Computed values

near-interface Si dangling bond with three O back-bonds at SiO2/Si(110), 4.3 Å into the amorphous SiO2 from interface 2, total charge 0, reaction: Si-H + H2O → Si-OH + H2
functional: r2SCAN
remark: one path at one site in one model; may include a change elsewhere in the stack; not checked against measurements
relative energy of the transition structure (zero: neutral passivated defect alone + gaseous H2O): 1.22 eV
final-state energy E_FS measured from the neutral passivated site and gas-phase H2O at infinite separation: -0.92 eV

As dangling bond backed by one As atom, one Ga atom and one In atom near the Al2O3 interface with the As-terminated (001) face of In0.5Ga0.5As, 1.4 Å into the In0.5Ga0.5As from interface 2, the lower As-terminated (001) face of In0.5Ga0.5As against Al2O3, total charge 0, reaction: As-H + H2O → As-OH + H2
functional: RPBE
remark: one path at one site in one model; an end point may not be fully relaxed; may include a change elsewhere in the stack; more than one step, with one saddle converged; not checked against measurements
relative energy of the transition structure (zero: neutral passivated defect alone + gaseous H2O): 1.47 eV